First-principles data

| Formula | Symmetry | System | Theory | Remark | Result |
|---|---|---|---|---|---|
| Ag2CuAl | P-6m2 | at 4 GPa | GGA-PBEsol | - | density of states within about 0.2 eV of the Fermi energy 0.203 states/eV per atom |
| CuBi₂AlSe₅ | P3m1, no. 156 | - | rVV10 | - | density of states within about 0.2 eV of the Fermi energy 0.083 states/eV per atom |
| Ba2AsNbO6 | P4/mmm | - | r2SCAN+rVV10 | doubtful | density of states within about 0.2 eV of the Fermi energy 0.068 states/eV per atom |
| ReSnS₂Se₂ | P3m1, no. 156 | at p = 1.5 GPa | SCAN | - | density of states within about 0.2 eV of the Fermi energy 0.379 states/eV per atom |
| ordered Si₁.₅Ge₀.₅C | Imm2, no. 44 | - | rev-vdW-DF2 | - | density of states within about 0.2 eV of the Fermi energy 0.129 states/eV per atom |
| Hf₂Zr₂C₃N | R3̄m, no. 166 | - | GGA-PBEsol | - | density of states within about 0.2 eV of the Fermi energy 0.151 states/eV per atom |
| Ti2WCu3 | P3m1 | at 15 GPa | GGA-PBEsol | - | density of states within about 0.2 eV of the Fermi energy 0.951 states/eV per atom |
| Au₅Ag₂ | R3̄m, no. 166 | - | GGA-PBEsol | - | density of states within about 0.2 eV of the Fermi energy 0.289 states/eV per atom |
| Ti3Sb | Pm-3n | - | r²SCAN | - | density of states within about 0.2 eV of the Fermi energy 1.596 states/eV per atom |
| LiPdSn₂ | Fm3̄m, no. 225 | with the lattice vectors of LiPdGa₂ | GGA-PBEsol | - | density of states within about 0.2 eV of the Fermi energy 0.357 states/eV per atom; mean carrier speed at the Fermi energy 7.722 10⁵ m/s |
| LiAu₃ | I4/mmm, no. 139 | - | GGA-PBEsol | - | density of states within about 0.2 eV of the Fermi energy 0.234 states/eV per atom; mean carrier speed at the Fermi energy 10.84 10⁵ m/s |
| HfZrTiN₃ | P3m1, no. 156 | (0001) biaxial strain, ε = -0.5% | GGA-PBE | - | density of states within about 0.2 eV of the Fermi energy 0.339 states/eV per atom |